Within rev-vdW-DF2, a neutral Hf interstitial in HfWN (P31m) (27-atom cell, from the pure elements) (remark: doubtful: it includes the strain energy of another functional's geometry) is found to have an E_f of 8.73 eV.

Within r²SCAN+D3(BJ)-ATM, a neutral O vacancy defect (site 4 of 4) in Ta3NbN4O4 (Cm, monoclinic) (36-atom cell, from the pure elements) (remark: doubtful: it includes the strain energy of another functional's geometry) is found to have an E_f of 6.16 eV.

A neutral O vacancy (4-fold site) in monoclinic HfO2 (P21/c) (24-atom cell, Hf-rich) was studied in DFT-PBEsol, where its E_f equals 1.04 eV.

Neutral Mg on the Sn site (site 1 of 3) in MgSnO2 (Pm, monoclinic) (24-atom cell, from the pure elements) was studied in r²SCAN+D3(BJ), where its E_f equals -2.21 eV.

Neutral interstitial Si in GeSi2N4 (Cc, monoclinic) (28-atom cell, from the pure elements) was studied in PET-OMat-S+D3(BJ) (machine-learned potential), where its E_f equals 7.47 eV.

A neutral Ni vacancy defect (next to 4 Co and 8 Ni) in FeCoNi6 (P4/mmm, tetragonal) (32-atom cell, from the pure elements) was studied in DFT (r2SCAN) (remark: doubtful: it includes the strain energy of another functional's geometry), where its E_f equals 1.58 eV.

A neutral Al vacancy defect (site 1 of 2) in InGaAlN3 (P3m1, trigonal) (36-atom cell, from the pure elements) was studied in PBE+D3(BJ) (remark: doubtful: it includes the strain energy of another functional's geometry), where its E_f equals 8.55 eV.

Within DFT-PBEsol, a neutral La vacancy in LaTh3Zn2 (Fmm2) (24-atom cell, from the pure elements) is found to have an E_f of 2.51 eV.

Within DFT-PBEsol, a neutral Sb vacancy in cubic K3Sb (Fm-3m) (32-atom cell, K-rich) (remark: doubtful) is found to have an E_f of 1.42 eV.

Within DFT-PBE, a neutral H vacancy defect in H4FeO2Cl2 (C2/m, monoclinic) (36-atom cell, from the pure elements) is found to have an E_f of 0.73 eV.

Within PET-OMAD-S (machine-learned potential), a neutral La vacancy (site 7 of 7) in La7RuPdTe2 (Cm) (33-atom cell, from the pure elements) is found to have an E_f of 1.46 eV.

Neutral Mg on the Zn site in ordered Mg0.5Zn0.5O (R-3m, rhombohedral) (28-atom cell, from the pure elements) was studied in SCAN (remark: doubtful: it includes the strain energy of another functional's geometry), where its E_f equals -3.05 eV.